{"formula": "Ga4 V5", "sg": "I4/mmm, No. 139", "case": "+1.5% biaxial strain in the (001) plane", "xc": "r2SCAN", "unit-cell parameter a [Å]": 8.716, "lattice parameter c [Å]": 3.354, "volumetric mass density [g/cm^3]": 6.955, "mean distance to the closest neighbouring atom [Å]": 2.580, "shortest V–neighbor distance in the first coordination shell [Å]": 2.552, "maximum distance from V to its first-shell neighbors [Å]": 2.997}
{"formula": "Cd3 S6 Se2 Zn5", "sg": "P3m1, No. 156", "xc": "PBEsol", "hole conductivity effective mass (directional harmonic mean) [m_e]": 0.382}
{"formula": "VRh7", "sg": "P-6m2", "xc": "SevenNet-l3i5 (machine-learned potential)", "modulus of rigidity (Hill average) [GPa]": 76.11, "modulus of elasticity (Hill average) [GPa]": 207.7, "c11 [GPa]": 382.4, "c12 [GPa]": 205.7, "c13 [GPa]": 184.8, "c33 [GPa]": 380.6}
{"formula": "SrAg3Ga2", "sg": "P6/mmm", "xc": "LDA", "density of electronic states g(E) within roughly 0.2 eV on either side of the Fermi level [states/eV per atom]": 0.494}
{"formula": "B2 O9 S2", "sg": "C2, No. 5", "case": "+1.5% biaxial strain in the (001) plane", "xc": "rev-vdW-DF2", "hole conductivity effective mass (directional harmonic mean) [m_e]": 2.692, "strain energy per atom [meV/atom]": 2.030, "avg. in-plane stress (+ = tension) [GPa]": 2.416}
{"formula": "Au2 Pt1 Sc1", "sg": "P4/mmm, No. 123", "case": "on the lattice of ScPtPd2", "xc": "SevenNet-0 (machine-learned potential)", "c44 [GPa]": 46.58, "VRH Poisson's ratio": 0.417, "longitudinal sound speed in the polycrystalline material [km/s]": 4.080, "v_t (polycrystal) [km/s]": 1.541, "θ_D^el [K]": 206.0}
{"formula": "Ag1 O7 Sc1 V2", "sg": "C2, No. 5", "xc": "MN12-SX", "computed direct gap E_g,dir [eV]": 3.725}
{"formula": "Ir4 Mn5", "sg": "I4/mmm, No. 139", "case": "at 12 GPa", "xc": "PBEsol+DMFT", "remark": "not the ground state", "computed energy band gap [eV]": 0.00}
{"formula": "C4 Ge1 Si3", "sg": "Cm, No. 8", "case": "Cm order with 38% unlike pairs", "xc": "r2SCAN+SOC", "remark": "doubtful: it includes the strain energy of another functional's geometry", "formation energy [eV atom⁻¹]": -0.18}
{"formula": "FeSbO4", "sg": "I41md", "xc": "AM05+U", "net magnetic moment μ [μB/atom]": 0.00}
{"formula": "Br1 Cl2 I1", "sg": "P-1, No. 2", "xc": "PET-MAD-S 1.6+D3(BJ) (machine-learned potential)", "formation energy [eV atom⁻¹]": -0.40}
{"formula": "Sc1 Ta1 Zr6", "sg": "P-6m2, No. 187", "xc": "PET-OMat-S (machine-learned potential)", "formation energy [eV atom⁻¹]": 0.06}
{"formula": "Re2 S2 Se1 Te1", "case": "2D form", "xc": "PET-OMAD-S (machine-learned potential)", "formation energy [eV atom⁻¹]": -0.26}
{"formula": "C26H12Se8", "sg": "P-1, No. 2", "xc": "PET-MAD-S 1.6+D3(BJ) (machine-learned potential)", "volume [Å³ per atom]": 13.9}
{"formula": "C3 N2 Ti6", "sg": "C2/m, No. 12", "case": "-1% biaxial strain in the (010) plane", "xc": "PBEsol", "density of electronic states g(E) within roughly 0.4 eV on either side of the Fermi level [states/eV per atom]": 0.346, "strain energy per atom [meV/atom]": 3.504, "avg. in-plane stress (+ = tension) [GPa]": -5.280}
{"formula": "Sr2CoN2O8", "sg": "C2/m", "xc": "PBEsol", "max. atomic spin moment m_s [μB]": 0.871}